First-principles data

cyclo-CH<sub>2</sub>CH<sub>2</sub>CH<sub>2</sub>CH<sub>2</sub>CHCH adsorbed on Mo(321)
functional: detailed balance with unit sticking on r²SCAN+rVV10//rev-vdW-DF2
remark: the same calculation in rev-vdW-DF2 missed its lab check on binding energies
log10 of the desorption rate constant in s⁻¹ (200 °C): -6.1
log10 of the desorption rate constant in s⁻¹ (300 °C): -2.0
log10 of the desorption rate constant in s⁻¹ (400 °C): 0.9

cyclo[C(CH(CH<sub>3</sub>)<sub>2</sub>)CH<sub>2</sub>CH<sub>2</sub>C(CH<sub>3</sub>)CHCH]/Ru(0001) adsorption system
functional: detailed balance with unit sticking on optB88-vdW//rev-vdW-DF2
remark: the same calculation in rev-vdW-DF2 missed its lab check on binding energies
log10 of the desorption rate constant in s⁻¹ (200 °C): -6.4
log10 of the desorption rate constant in s⁻¹ (300 °C): -2.0
log10 of the desorption rate constant in s⁻¹ (400 °C): 1.1

Al(CH3)2Cl adsorbed on Rh(111)
functional: detailed balance with unit sticking on r²SCAN+rVV10//rev-vdW-DF2
remark: the same calculation in rev-vdW-DF2 missed its lab check on binding energies; some starts fell apart, so it may be short-lived; the slab's lower magnetic state isn't used
log10 of the desorption rate constant in s⁻¹ (200 °C): -7.4
log10 of the desorption rate constant in s⁻¹ (300 °C): -3.0
log10 of the desorption rate constant in s⁻¹ (400 °C): 0.0

adsorbed SiI<sub>2</sub> on Si–Ti-terminated C54-TiSi<sub>2</sub>(131) (lattice constants ordered a < b < c)
functional: detailed balance with unit sticking on RPBE//rev-vdW-DF2
remark: the same calculation in rev-vdW-DF2 missed its lab check on binding energies; some starts fell apart, so it may be short-lived
log10 of the desorption rate constant in s⁻¹ (200 °C): -4.7
log10 of the desorption rate constant in s⁻¹ (300 °C): -0.9
log10 of the desorption rate constant in s⁻¹ (400 °C): 1.7

Cu(Me-amd) adsorbed on Al-terminated θ-CuAl2(001), Me-amd: N,N'-dimethylacetamidinate
functional: detailed balance with unit sticking on r²SCAN+rVV10//rev-vdW-DF2
remark: the same calculation in rev-vdW-DF2 missed its lab check on binding energies; some starts fell apart, so it may be short-lived
log10 of the desorption rate constant in s⁻¹ (200 °C): -30.7
log10 of the desorption rate constant in s⁻¹ (300 °C): -22.0
log10 of the desorption rate constant in s⁻¹ (400 °C): -15.9

PF3 adsorbed on Mo/N-terminated β-Mo2N(001)
functional: detailed balance with unit sticking on r²SCAN+rVV10//rev-vdW-DF2
remark: the same calculation in rev-vdW-DF2 missed its lab check on binding energies; some starts fell apart, so it may be short-lived
log10 of the desorption rate constant in s⁻¹ (200 °C): -2.2
log10 of the desorption rate constant in s⁻¹ (300 °C): 1.0
log10 of the desorption rate constant in s⁻¹ (400 °C): 3.2

cyclo-[CH<sub>2</sub>CH<sub>2</sub>CH<sub>2</sub>CH<sub>2</sub>CH<sub>2</sub>CH<sub>2</sub>] on Si-terminated Mo<sub>5</sub>Si<sub>3</sub>(110)
functional: detailed balance with unit sticking on r²SCAN+rVV10//rev-vdW-DF2
remark: the same calculation in rev-vdW-DF2 missed its lab check on binding energies
log10 of the desorption rate constant in s⁻¹ (200 °C): 10.2
log10 of the desorption rate constant in s⁻¹ (300 °C): 11.0
log10 of the desorption rate constant in s⁻¹ (400 °C): 11.5

BHCl<sub>2</sub> on Ir(111)
functional: detailed balance with unit sticking on r²SCAN+rVV10//rev-vdW-DF2
remark: the same calculation in rev-vdW-DF2 missed its lab check on binding energies; some starts fell apart, so it may be short-lived
log10 of the desorption rate constant in s⁻¹ (200 °C): 0.7
log10 of the desorption rate constant in s⁻¹ (300 °C): 3.5
log10 of the desorption rate constant in s⁻¹ (400 °C): 5.5

Br<sub>2</sub> on Si-terminated tetragonal MoSi<sub>2</sub>(112)
functional: detailed balance with unit sticking on rev-vdW-DF2
remark: this method missed its lab check on binding energies
log10 of the desorption rate constant in s⁻¹ (200 °C): 0.4
log10 of the desorption rate constant in s⁻¹ (300 °C): 2.9
log10 of the desorption rate constant in s⁻¹ (400 °C): 4.7

Sc(MeCp)3 adsorbed on Al/Sc-terminated Al3Sc(111)
functional: detailed balance with unit sticking on r²SCAN+rVV10//rev-vdW-DF2
remark: the same calculation in rev-vdW-DF2 missed its lab check on binding energies
log10 of the desorption rate constant in s⁻¹ (200 °C): 2.2
log10 of the desorption rate constant in s⁻¹ (300 °C): 5.1
log10 of the desorption rate constant in s⁻¹ (400 °C): 7.1

TaF<sub>4</sub> adsorbed on the N-terminated (10-11) surface of ε-TaN
functional: detailed balance with unit sticking on r²SCAN+rVV10//rev-vdW-DF2
remark: the same calculation in rev-vdW-DF2 missed its lab check on binding energies
log10 of the desorption rate constant in s⁻¹ (200 °C): -32.7
log10 of the desorption rate constant in s⁻¹ (300 °C): -23.8
log10 of the desorption rate constant in s⁻¹ (400 °C): -17.6

EtCpH adsorbed on Co/Si-terminated CoSi2(110), EtCpH: 1-ethylcyclopentadiene
functional: detailed balance with unit sticking on rev-vdW-DF2
remark: this method missed its lab check on binding energies
log10 of the desorption rate constant in s⁻¹ (200 °C): 3.3
log10 of the desorption rate constant in s⁻¹ (300 °C): 6.2
log10 of the desorption rate constant in s⁻¹ (400 °C): 8.2

Al(N(CH<sub>3</sub>)<sub>2</sub>)I2(ads) on gamma-TiAl(110) (Al-terminated)
functional: detailed balance with unit sticking on optB88-vdW//rev-vdW-DF2
remark: the same calculation in rev-vdW-DF2 missed its lab check on binding energies; some starts fell apart, so it may be short-lived
log10 of the desorption rate constant in s⁻¹ (200 °C): -8.3
log10 of the desorption rate constant in s⁻¹ (300 °C): -3.7
log10 of the desorption rate constant in s⁻¹ (400 °C): -0.4

Al(iPr-amd)Cl2 adsorbed on Al/Co-terminated CoAl(110), iPr-amd: N,N'-diisopropylacetamidinate
functional: detailed balance with unit sticking on optB88-vdW//rev-vdW-DF2
remark: the same calculation in rev-vdW-DF2 missed its lab check on binding energies; the program warned about an electronic state
log10 of the desorption rate constant in s⁻¹ (200 °C): 3.7
log10 of the desorption rate constant in s⁻¹ (300 °C): 6.6
log10 of the desorption rate constant in s⁻¹ (400 °C): 8.7

surface-bound C<sub>2</sub>H<sub>4</sub> on aluminum-terminated Al<sub>3</sub>Ti(110)
functional: detailed balance with unit sticking on optB88-vdW//rev-vdW-DF2
remark: the same calculation in rev-vdW-DF2 missed its lab check on binding energies
log10 of the desorption rate constant in s⁻¹ (200 °C): 11.8
log10 of the desorption rate constant in s⁻¹ (300 °C): 12.6
log10 of the desorption rate constant in s⁻¹ (400 °C): 13.2

CH<sub>3</sub>OH adsorbate on IrSi(011) with Si termination, indexed with axes b < a < c
functional: detailed balance with unit sticking on optB88-vdW//rev-vdW-DF2
remark: the same calculation in rev-vdW-DF2 missed its lab check on binding energies
log10 of the desorption rate constant in s⁻¹ (200 °C): 6.9
log10 of the desorption rate constant in s⁻¹ (300 °C): 8.5
log10 of the desorption rate constant in s⁻¹ (400 °C): 9.6

CH<sub>3</sub>NC(CH<sub>3</sub>)NCH<sub>2</sub>* on Al/Rh-terminated RhAl(110)
functional: detailed balance with unit sticking on RPBE//rev-vdW-DF2
remark: the same calculation in rev-vdW-DF2 missed its lab check on binding energies
log10 of the desorption rate constant in s⁻¹ (200 °C): 7.9
log10 of the desorption rate constant in s⁻¹ (300 °C): 9.8
log10 of the desorption rate constant in s⁻¹ (400 °C): 11.1

HCN* on Si/Ti-terminated Ti<sub>5</sub>Si<sub>3</sub>(0001)
functional: detailed balance with unit sticking on RPBE//rev-vdW-DF2
remark: the same calculation in rev-vdW-DF2 missed its lab check on binding energies; its magnetic state may differ from rev-vdW-DF2's; the program warned about an electronic state
log10 of the desorption rate constant in s⁻¹ (200 °C): -16.5
log10 of the desorption rate constant in s⁻¹ (300 °C): -10.6
log10 of the desorption rate constant in s⁻¹ (400 °C): -6.5

HN(CH<sub>3</sub>)<sub>2</sub>* on Al/Ir-terminated IrAl(110)
functional: detailed balance with unit sticking on optB88-vdW//rev-vdW-DF2
remark: the same calculation in rev-vdW-DF2 missed its lab check on binding energies
log10 of the desorption rate constant in s⁻¹ (200 °C): 4.4
log10 of the desorption rate constant in s⁻¹ (300 °C): 6.5
log10 of the desorption rate constant in s⁻¹ (400 °C): 7.9

cyclo[C(CH3)CH2CH2CH2CH] adsorbed on Sc/Si-terminated ScSi(010) (axes c < a < b)
functional: detailed balance with unit sticking on rev-vdW-DF2
remark: this method missed its lab check on binding energies; the program warned about an electronic state
log10 of the desorption rate constant in s⁻¹ (200 °C): 8.1
log10 of the desorption rate constant in s⁻¹ (300 °C): 9.6
log10 of the desorption rate constant in s⁻¹ (400 °C): 10.6

N(CH<sub>3</sub>)<sub>3</sub> on Ni(111)
functional: detailed balance with unit sticking on rev-vdW-DF2
remark: this method missed its lab check on binding energies
log10 of the desorption rate constant in s⁻¹ (200 °C): 6.0
log10 of the desorption rate constant in s⁻¹ (300 °C): 7.8
log10 of the desorption rate constant in s⁻¹ (400 °C): 9.1

surface-bound Si<sub>3</sub>H<sub>8</sub> on silicon-terminated Mo<sub>3</sub>Si(110)
functional: detailed balance with unit sticking on r²SCAN+rVV10//rev-vdW-DF2
remark: the same calculation in rev-vdW-DF2 missed its lab check on binding energies
log10 of the desorption rate constant in s⁻¹ (200 °C): -4.7
log10 of the desorption rate constant in s⁻¹ (300 °C): -0.6
log10 of the desorption rate constant in s⁻¹ (400 °C): 2.3

SiI4 adsorbed on Si-terminated tetragonal WSi2(112)
functional: detailed balance with unit sticking on r²SCAN+rVV10//rev-vdW-DF2
remark: the same calculation in rev-vdW-DF2 missed its lab check on binding energies; a pose with a barely broken bond is lower; some starts fell apart, so it may be short-lived
log10 of the desorption rate constant in s⁻¹ (200 °C): 9.2
log10 of the desorption rate constant in s⁻¹ (300 °C): 10.5
log10 of the desorption rate constant in s⁻¹ (400 °C): 11.4

CO on Co(0001)
functional: detailed balance with unit sticking on RPBE//rev-vdW-DF2
remark: the same calculation in rev-vdW-DF2 missed its lab check on binding energies
log10 of the desorption rate constant in s⁻¹ (200 °C): 3.2
log10 of the desorption rate constant in s⁻¹ (300 °C): 5.3
log10 of the desorption rate constant in s⁻¹ (400 °C): 6.8